Calculated properties

gaseous AlMe2(OSiMe3), name: dimethyl(trimethylsiloxo)aluminium by G0W0@ωB97X-D3(BJ)//ωB97X-D3(BJ) => binding energy of occupied level 1 (counted from the highest, with levels of like energy grouped) 10.0 eV
H in-diffusion at the Si-terminated (011) surface of MnP-type RhSi, axes b < a < c, the most weakly bound atom of an adsorbed layer of 10.1 H atoms/nm² (8 per cell), with the others left on the surface, from its most stable site on the surface to that up to 2.15 Å deep, no tunneling by RPBE + harmonic transition-state theory on rescaled rev-vdW-DF2 geometries and vibrations (remark: not checked against measurements) => log10 of the rate constant in s⁻¹ (200 °C) 2.0, log10 of the rate constant in s⁻¹ (300 °C) 3.9, log10 of the rate constant in s⁻¹ (400 °C) 5.2
the aqueous cleavage of the Si-O bond of Si(OH)3-OSi(OH)3 (a cluster model of SiO2) by HF, no further explicit waters, etchant at 1 mol/L, associative path by ωB97M-V/SMD//B3LYP-D4 (remark: this method missed its lab check) => gas-phase electronic part of the Gibbs energy barrier at 25 °C 64.3 kJ/mol, continuum solvation part of the Gibbs energy barrier at 25 °C -16.9 kJ/mol, zero-point part of the Gibbs energy barrier at 25 °C 12.4 kJ/mol, thermal enthalpy part of the Gibbs energy barrier at 25 °C -5.2 kJ/mol, entropic (-TΔS) part of the Gibbs energy barrier at 25 °C 39.0 kJ/mol
gaseous InH2(OSiMe3), name: dihydrido(trimethylsiloxo)indium by G0W0@ωB97X-D3(BJ)//ωB97X-D3(BJ) => binding energy of occupied level 1 (counted from the highest, with levels of like energy grouped) 10.0 eV
bare RuO2(110) surface, etch step SF6(g) → 2 F (each on 1 Ru) + SF4 (near the surface, with no covalent bond to it) (SF6 breaking its S-F bond), 1.18 nm² cell by rev-vdW-DF2//r2SCAN+rVV10 (remark: not checked against measurements; its electronic state is in doubt; r2SCAN+rVV10's magnetism here may be an artefact) => adsorption energy before reaction (negative if bound) -0.39 eV, reaction energy (from the separated reactants to the product) -1.93 eV
N_O+H near the a-SiO2/a-InGaZnO4 interface (model 2), 6.4 Å into the amorphous InGaZnO4 from interface 1 by TASK (remark: one site in one model; a metastable level in HSE06; the defect moves or rebonds away from this site; an unsure charge correction; its depth differs with its charge; the same calculation in HSE06 missed its lab check) => transition level above valence band of amorphous InGaZnO4 (+4/+2) 1.03 eV
CuCl(110) facet, ligand transfer Cl* + Zn(C2H5)2 → C2H5* + ZnCl(C2H5), which hands C2H5 to a top Cu atom (originally bonded to 3 Cl), 1.60 nm² cell by RPBE//r2SCAN+rVV10 (remark: not checked against measurements; the whole slab distorted, so it may not be the real surface) => adsorption energy before reaction (negative if bound) 0.52 eV, reaction energy (from the separated reactants to the adsorbed products, before desorption) 1.10 eV, reaction energy (from the separated reactants to the separated products, in the surface's lowest form found) 0.02 eV
amorphous Ga-Zn-O with Ga:Zn = 1:1, Zn atom (bonded to 4 O; 3.90 Å from the defect) at an O vacancy (charge 0; the missing O was bonded to 2 Ga and 1 Zn; nearest metals Zn at 1.4 Å, Ga at 1.7 Å, Ga at 3.0 Å, Ga at 3.1 Å and Ga at 3.4 Å) by r2SCAN (remark: such values missed their lab check; a learned potential made the glass) => quadrupole coupling C_Q of ⁶⁷Zn 35.5 MHz, field-gradient asymmetry η 0.49
(110)-oriented α-PdCl2, ligand transfer Cl* + Zn(C2H5)2 → C2H5* + ZnCl(C2H5), which hands C2H5 to a top Pd atom (originally bonded to 4 Cl), 1.55 nm² cell by r2SCAN+rVV10 => C-Pd distance at the transition state (a bond that the reaction forms) 2.69 Å, Zn-Cl distance at the transition state (a bond that the reaction forms) 2.72 Å, Zn-C distance at the transition state (a bond that the reaction breaks) 1.99 Å, Cl-Pd distance at the transition state (a bond that the reaction breaks) 2.84 Å, lower bound on the transition state's imaginary frequency 83 cm-1
IrCl(CO)3* → IrCl(CO)2* + CO* on Ir(111) precovered with 21.3 B atoms/nm², 1.03 nm² cell by r2SCAN+rVV10//rev-vdW-DF2 (remark: the same calculation in rev-vdW-DF2 missed its lab check on clean surfaces' barriers; the surface itself rearranges; an adsorbed state may be short-lived; the barrier may be too high, as the path starts above the reactants' lowest state; the search may have missed a lower arrangement of the layer) => activation barrier from the adsorbed reactant 1.09 eV
amorphous 1:1:2 indium-gallium-zinc oxide, O atom (bonded to 2 Ga and 1 Zn; 2.64 Å from the defect) at interstitial H (charge -1; as a hydroxyl; nearest metals Zn at 2.4 Å, Zn at 2.5 Å, Zn at 2.5 Å, Ga at 2.5 Å and Zn at 2.9 Å) by r2SCAN (remark: such values missed their lab check; a learned potential made the glass; it may ionize in a larger cell; metals trap two of the electrons, and in HSE06 such forms are almost never as stable as charge +1) => quadrupole coupling C_Q of ¹⁷O 5.39 MHz, field-gradient asymmetry η 0.44
fluorinated anatase TiO2 (001) surface (4.7 terminal F/nm²) with 4.7 HF/nm² adsorbed, 1.28 nm² cell by HSE06//r2SCAN+rVV10 (remark: a rebuilt layer, which a real surface needn't reach) => shift of the vacuum level from the unmodified surface (against the potential deep in the slab) -0.70 eV
transition structure for formation of ReClF5 and BCl2F via gas-phase ligand exchange of ReF6 with BCl3, doublet path, step 1 of 2 by ωB97X-D3(BJ) => Re-F distance (bond that the reaction breaks) 1.95 Å, Re-F Mayer bond order (bond that the reaction breaks) 0.67, B-Cl distance (bond that the reaction breaks) 1.83 Å, B-Cl Mayer bond order (bond that the reaction breaks) 1.01, Re-Cl distance (bond that the reaction forms) 2.81 Å, Re-Cl Mayer bond order (bond that the reaction forms) 0.37
α-cristobalite SiO2(101) surface with 4.9 single silanol groups per nm², Si atom (in a molecule with no bond to the surface; bonded to N and 3 C) of intact adsorbed SiMe3(NH2), coverage 0.61 per nm² by r2SCAN ΔSCF on r2SCAN+rVV10 geometries (remark: not checked against measurements) => core-level Si 2p3/2 binding-energy shift (relative to Si bonded to N and 3 C in gaseous SiMe3(NH2)) 0.10 eV, initial-state part of the Si 2p3/2 shift (relative to Si bonded to N and 3 C in gaseous SiMe3(NH2)) 0.74 eV, final-state (screening) part of the Si 2p3/2 shift (relative to Si bonded to N and 3 C in gaseous SiMe3(NH2)) -0.64 eV
Si(CH3)2(OC(CF3)(CHC(CF3)(O))) adsorbed on Cu(111) by rev-vdW-DF2 => net Bader charge on the adsorbate -0.78 e, work function change on adsorption (one adsorbate per 1.41 nm²) 0.05 eV, highest harmonic wavenumber of the adsorbate 3079 cm-1
amorphous In-Ga-O with In:Ga = 1:2, O atom (bonded to 1 In and 3 Ga; 2.86 Å from the defect) at an O vacancy holding two H (charge 0; as two H on metals; the missing O was bonded to 2 In and 1 Ga; nearest metals Ga at 1.9 Å, Ga at 2.7 Å, In at 2.9 Å, Ga at 3.2 Å and In at 3.3 Å) by HSE06 on r2SCAN geometries (remark: such values missed their lab check; a learned potential made the glass) => quadrupole coupling C_Q of ¹⁷O -2.08 MHz
diamond-cubic Ge, In(Ge)–In(Ge) center, net spin 1 μB at charge -1 and 0 μB at charge -2 by r2SCAN (remark: the pair isn't bound at some charges; one charge would lose its carrier to a band; this method missed its lab check) => transition level above valence band (-1/-2) 0.45 eV, transition level below conduction band (-1/-2) 0.00 eV
amorphous InGaZnO4, Zn atom (bonded to 4 O; 3.92 Å from the defect) at an O vacancy holding one H (charge -1; as H on metal; the missing O was bonded to 3 In and 1 Zn; nearest metals In at 1.7 Å, Zn at 1.7 Å, In at 2.1 Å, In at 2.5 Å and Ga at 3.6 Å) by HSE06 on r2SCAN geometries (remark: such values missed their lab check; a learned potential made the glass; it may ionize in a larger cell; metals trap two of the electrons, and in HSE06 such forms are almost never as stable as charge +1) => quadrupole coupling C_Q of ⁶⁷Zn 19.7 MHz
the reaction HI* → H* + I* on Ru(0001) precovered with 2.9 CH2CHCH2 per nm², 1.02 nm² cell by optB88-vdW//rev-vdW-DF2 (remark: not checked against measurements) => reaction energy (each species adsorbed separately) -2.30 eV
zinc blende BP in F-43m, Pd(i), with the pure elements as reservoirs by HSE06 (remark: a lower state may be missing; a hybrid suits this metal reservoir poorly; not checked against measurements) => formation energy with Fermi level in mid gap 5.35 eV, most stable charge with Fermi level in mid gap 0.00 e, formation energy with Fermi level at valence band top (charge +1) 5.18 eV, formation energy with Fermi level at valence band top (charge 0) 5.35 eV
bare amorphous HfO2, surface Hf atom (bonded to 5 O, and to Cl of the adsorbate; 1.7 Å below the adsorbate-free surface's top heavy atom) beside reacted HfCl4 (split into Cl3Hf (on Hf and O) and Cl (on Hf)), coverage 0.84 per nm² by r2SCAN ΔSCF on r2SCAN+rVV10 geometries (remark: its lab check passed, but had no case like this; one small patch, and a learned potential made the glass; its calibration, in a metal, may not carry over; other products may be lower; less sure for a transition metal in a compound) => core-level Hf 4f7/2 binding energy (from the vacuum level of the adsorbate-free surface, calibrated to one measured line) 22.05 eV
CuAu-I ordered InGaAs2 in P-4m2, As(Ga), net spin 1 μB at charge +1 and 0 μB at charge 0 by DD-r2SCAN (remark: such barriers missed their lab check, and real ones can be far lower) => classical capture barrier from the configuration-coordinate curves (electron capture at charge +1) 0.00 eV, Marcus capture barrier (electron capture at charge +1) 0.00 eV, classical capture barrier from the configuration-coordinate curves (hole capture at charge 0) 0.40 eV, Marcus capture barrier (hole capture at charge 0) 0.36 eV
amorphous 2:1:1 indium-gallium-zinc oxide, O atom (bonded to 3 In and 1 Zn; 3.18 Å from the defect) at an O vacancy with one H 2.1 Å away (charge -1; as H on metal; the missing O was bonded to 2 Ga and 1 Zn; the metals nearest to the vacant site are Ga at 1.6 Å, Zn at 1.9 Å, Ga at 1.9 Å, Ga at 2.7 Å and Zn at 3.4 Å) by LAK on r2SCAN geometries (remark: such values missed their lab check; a learned potential made the glass; it may ionize in a larger cell; metals trap two of the electrons, and in HSE06 such forms are almost never as stable as charge +1) => quadrupole coupling C_Q of ¹⁷O -2.64 MHz
layered hexagonal AlN alloyed with Fe (16.7% of the cation sublattice), flat layers imposed, stress-free, one quasi-random Al40Fe8N48 cell by r2SCAN+rVV10 (remark: an electronic state is unsure) => mean Bader charge of Al 2.53 e, mean Bader charge of Fe 1.54 e, mean Bader charge of N -2.36 e